DFT results

BaS(100) on top of GaS(0001)
functional: r2SCAN+rVV10
interfacial work of separation: 0.299 J m⁻²
closest atomic contact across the interface: 3.59 angstrom
interface dipole (ID): -0.164 eV

Au(100) on top of cubic NbN(100)
functional: r2SCAN+rVV10
interfacial work of separation: 1.93 J m⁻²
closest atomic contact across the interface: 2.55 angstrom
work function of Au minus that of NbN: 1.91 eV

junction between β-Al0.25In0.25Ga1.5O3 and β-(AlxGa1−x)2O3 (x = 0.125) on β-Ga2O3(010)
functional: a dielectric-dependent hybrid + SOC
remark: this method failed a lab check: barrier for holes
ΔEv (β-Al0.25In0.25Ga1.5O3 relative to β-Al0.25Ga1.75O3): -0.00999 eV

C2/m Gd3BiO3(100) on P4/nmm BaHfN2(001)
functional: r2SCAN+rVV10 with HSE06 band edges
remark: 4f levels left out
ΔEv (Gd3BiO3 relative to BaHfN2): 2.69 eV
ΔEc (Gd3BiO3 relative to BaHfN2): 1.17 eV

Sc(0001) on KMgF3(110) (cubic perovskite structure)
functional: r2SCAN+rVV10 with HSE06 band edges
Schottky barrier Φn: 2.32 eV

Fm-3m AgBr(100) on P4/nmm BiOI(001)
functional: r2SCAN+rVV10
interfacial work of separation: 0.427 J m⁻²
closest atomic contact across the interface: 3.12 angstrom
interface dipole (ID): 0.578 eV

Al(111) on top of Zn2PN3(100)
functional: r2SCAN+rVV10
closest atomic contact across the interface: 1.97 angstrom
interface dipole (ID): 0.776 eV

Pm-3m KNiF3(110) on Pm-3m SrTiO3(110), fit 2
functional: r2SCAN+rVV10 with HSE06 band edges
ΔEv (KNiF3 relative to SrTiO3): -1.54 eV
ΔEc (KNiF3 relative to SrTiO3): 1.37 eV

film of Cu(111) on ThO2(110) (fluorite type)
functional: r2SCAN+rVV10 with HSE06 band edges
Schottky barrier Φn: 3.21 eV

Im-3m Nb(110) on P-6m2 MoP(10-10)
functional: r2SCAN+rVV10
interfacial work of separation: 4.62 J m⁻²
closest atomic contact across the interface: 2.39 angstrom
work function of Nb minus that of MoP: -0.719 eV

Re2Li4O9 in P-3c1
functional: DFT-r2SCAN
formation energy from the elements: -2.03 eV/atom

Sn3Zn4Hg4PbO16 in P2
functional: DFT-r2SCAN
remark: with spin-orbit coupling
E_hull (compound itself excluded from the hull): 41 meV per atom

ZrH2(101) on top of CdF2(111)
functional: r2SCAN+rVV10
remark: this method failed a lab check: work of separation
interfacial work of separation: 1.15 J m⁻²

Li2Se(111) on top of Ge2As2Te5(0001)
functional: r2SCAN+rVV10
interfacial work of separation: 0.326 J m⁻²
closest atomic contact across the interface: 3.08 angstrom
interface dipole (ID): -0.406 eV

P4/mmm MnAl(001) on Fm-3m CaS(100)
functional: r2SCAN+rVV10 with HSE06 band edges
remark: this method failed a lab check: a barrier's change between two metals on one substrate
Schottky barrier Φn: 0.245 eV
Schottky barrier Φp: 3.15 eV

Pm-3m HfRu(100) on Fm-3m MgO(100)
functional: r2SCAN+rVV10
closest atomic contact across the interface: 2.36 angstrom
interface dipole (ID): 1.34 eV

Y5Si3(0001) on top of In(101)
functional: r2SCAN+rVV10
interfacial work of separation: 2.24 J m⁻²
closest atomic contact across the interface: 2.76 angstrom
work function of Y5Si3 minus that of In: -1.70 eV

Pnma CaTiO3(100) on P21/c LaTaO4(100), fit 3
functional: r2SCAN+rVV10
interfacial work of separation: 1.35 J m⁻²
closest atomic contact across the interface: 2.33 angstrom
interface dipole (ID): 0.363 eV

WSSe/WTeSe vdW heterojunction
functional: r2SCAN+rVV10 with HSE06 band edges
remark: this method failed a lab check: barrier for holes
ΔEv (WTeSe relative to WSSe): -0.157 eV

SrO(100) on top of cubic C(100)
functional: r2SCAN+rVV10
interfacial work of separation: 0.590 J m⁻²
closest atomic contact across the interface: 2.98 angstrom
interface dipole (ID): -1.10 eV

In(101)/Si(111) interface
functional: r2SCAN+rVV10 with HSE06 band edges
remark: this method failed a lab check: a barrier's change between two metals on one substrate
Schottky barrier Φn: 0.743 eV
Schottky barrier Φp: 0.373 eV
experiment: In on Si: Schottky barrier for electrons = 0.66 eV (n-type Si, electrochemically deposited polycrystalline metal, I-V)

VN(100) on top of TiN(100)
functional: r2SCAN+rVV10
interfacial work of separation: 3.63 J m⁻²
closest atomic contact across the interface: 2.05 angstrom
work function of VN minus that of TiN: 0.856 eV

Ta2Ti2CuSr2NaO12 in P42/n
functional: DFT-r2SCAN
formation energy from the elements: -2.98 eV/atom

hexagonal La(0001) on top of Mo(111)
functional: r2SCAN+rVV10
interfacial work of separation: 3.15 J m⁻²
closest atomic contact across the interface: 2.57 angstrom
work function of La minus that of Mo: -0.666 eV